Calculated properties

Crystal	Symmetry	System	Theory	Result
ZrBrCl	P4/nmm	(100) surface plane, film 9.3 angstroms in thickness	PBE	⟨d_NN⟩ 2.596 angstrom; separation of the film's two opposite outermost atomic planes 8.174 angstrom; shortest interatomic distance 2.508 angstrom
hexagonal BaCl₂	-	(10-10) surface plane, film 20.7 angstroms in thickness	PBEsol	⟨d_NN⟩ 3.060 angstrom; separation of the film's two opposite outermost atomic planes 19.54 angstrom; shortest interatomic distance 2.935 angstrom
NiAs-type PtSb	-	(10-10) surface plane, film 14.6 angstroms in thickness	PBE	⟨d_NN⟩ 2.754 angstrom; separation of the film's two opposite outermost atomic planes 13.08 angstrom; shortest interatomic distance 2.729 angstrom
MnP-type PtSi	-	(010) surface plane, film 7.3 angstroms in thickness	PBE	⟨d_NN⟩ 2.389 angstrom; separation of the film's two opposite outermost atomic planes 5.404 angstrom; shortest interatomic distance 2.361 angstrom
Al2S3	R-3c	(10-10) surface, 3.5 Å film	PBEsol	⟨d_NN⟩ 2.281 angstrom; separation of the film's two opposite outermost atomic planes 2.474 angstrom; shortest interatomic distance 2.240 angstrom
WC	Cmcm	(001) surface plane, film 4.5 angstroms in thickness	PBEsol	⟨d_NN⟩ 2.000 angstrom; separation of the film's two opposite outermost atomic planes 2.990 angstrom; shortest interatomic distance 1.959 angstrom
PbPd₂As₂	P4/nmm	(100) surface plane, film 4.4 angstroms in thickness	PBE	⟨d_NN⟩ 2.585 angstrom; separation of the film's two opposite outermost atomic planes 2.560 angstrom; shortest interatomic distance 2.487 angstrom
Fe3Al	-	(110) film, about 8 Å thick, with Li for the outermost Fe	PBE	⟨d_NN⟩ 2.518 angstrom; separation of the outermost nuclei along the surface normal 7.707 angstrom; substituent–host NN distance in the slab 2.649 angstrom
CoFe	R-3m	(11-20) surface, 7.6 Å film	PBE	⟨d_NN⟩ 2.425 angstrom; separation of the film's two opposite outermost atomic planes 6.348 angstrom; shortest interatomic distance 2.369 angstrom
MgHfTiO₅	C2/m	(001) surface plane, film 10.1 angstroms in thickness	PBEsol	⟨d_NN⟩ 1.923 angstrom; separation of the film's two opposite outermost atomic planes 9.338 angstrom; shortest interatomic distance 1.847 angstrom
AlSb	I-4m2	(100) surface, 8.2 Å film	PBE	⟨d_NN⟩ 2.819 angstrom; separation of the film's two opposite outermost atomic planes 5.689 angstrom; shortest interatomic distance 2.796 angstrom
hcp Cd	P63/mmc	(0001) surface, 15.9 Å film	PBEsol	⟨d_NN⟩ 2.994 angstrom; separation of the film's two opposite outermost atomic planes 13.26 angstrom; shortest interatomic distance 2.994 angstrom
LuNbO4	P2/c	(001) surface, 10.5 Å film	PBE	⟨d_NN⟩ 1.941 angstrom; separation of the film's two opposite outermost atomic planes 9.874 angstrom; shortest interatomic distance 1.836 angstrom
SrCu₂Sb₂	P4/nmm	(100) surface plane, film 9.0 angstroms in thickness	r2SCAN	⟨d_NN⟩ 2.728 angstrom; separation of the film's two opposite outermost atomic planes 7.307 angstrom; shortest interatomic distance 2.552 angstrom
NaCl	-	slab cut parallel to the (110) plane, thickness of about 8 Å, with substitution of the outermost Na by K	PBE	⟨d_NN⟩ 2.846 angstrom; separation of the outermost nuclei along the surface normal 6.362 angstrom; substituent–host NN distance in the slab 2.842 angstrom
MgGeN2	R-3m	(11-20) surface, 8.9 Å film	PBEsol	⟨d_NN⟩ 1.995 angstrom; separation of the film's two opposite outermost atomic planes 7.552 angstrom; shortest interatomic distance 1.926 angstrom
B1 NaBr	-	(110) surface plane, film 4.2 angstroms in thickness	PBEsol	⟨d_NN⟩ 2.791 angstrom; separation of the film's two opposite outermost atomic planes 2.277 angstrom; shortest interatomic distance 2.791 angstrom
SnPb₂Si₃Ge₆	P31m	(10-10) surface plane, film 6.2 angstroms in thickness	r2SCAN	⟨d_NN⟩ 2.442 angstrom; separation of the film's two opposite outermost atomic planes 5.018 angstrom; shortest interatomic distance 2.312 angstrom
CuPt-ordered In2PAs	R3m	(11-20) surface, 4.2 Å film	PBEsol	⟨d_NN⟩ 2.518 angstrom; separation of the film's two opposite outermost atomic planes 2.798 angstrom; shortest interatomic distance 2.484 angstrom
Zn₃CdCl₈	R-3m	two-dimensional structure, 1L nanosheet	r2SCAN+D3(BJ)	⟨d_NN⟩ 2.483 angstrom; separation of the outermost nuclei along the surface normal 2.795 angstrom; unit cell dimension a 7.228 angstrom
ScInO3	R-3	(11-20) surface, 10.7 Å film	LDA	⟨d_NN⟩ 2.027 angstrom; separation of the film's two opposite outermost atomic planes 9.982 angstrom; shortest interatomic distance 1.888 angstrom
AgCdIn	Fmmm	(110) surface plane, film 9.3 angstroms in thickness	LDA	⟨d_NN⟩ 2.789 angstrom; separation of the film's two opposite outermost atomic planes 7.817 angstrom; shortest interatomic distance 2.727 angstrom
Ti₂PBr	P-6m2	(11-20) surface plane, film 6.7 angstroms in thickness	PBE	⟨d_NN⟩ 2.468 angstrom; separation of the film's two opposite outermost atomic planes 5.902 angstrom; shortest interatomic distance 2.381 angstrom
TiAl₂	-	slab cut parallel to the (010) plane, thickness of about 12 Å, with substitution of the outermost Al by Ir	PBEsol	⟨d_NN⟩ 2.667 angstrom; separation of the outermost nuclei along the surface normal 10.19 angstrom; substituent–host NN distance in the slab 2.558 angstrom